Computed values

crystal  symmetry  system  functional  remark  result
V3W  Fm-3m  neutral V vacancy (next to 8 V), 32-atom cell, W-rich  r2SCAN  -  formation enthalpy 3.09 eV
Mo$_2$SrSi$_2$C  P4/mmm  P on the C site, 1 of 4 replaced  r2SCAN  -  N(E) within ~0.4 eV of E$_F$ 0.476 states/eV per atom
Rh2AgZn3  P4/mmm  (110) surface, 8.6 Å film  r²SCAN+SOC  -  surface energy σ 1.56 J/m²
Mo4SSe5Te2  P3m1  neutral Te vacancy (site 2 of 2), 36-atom cell, from the pure elements  SCAN+rVV10  doubtful: it includes the strain energy of another functional's geometry  formation enthalpy 2.24 eV